Computed values

When antiperovskite Co₃PdN(111) is calculated with r2SCAN, the work function is 5.18 eV. We ran r2SCAN on the (001) surface of TiV3 (P4/nmm) and found that its work function is 3.35 eV.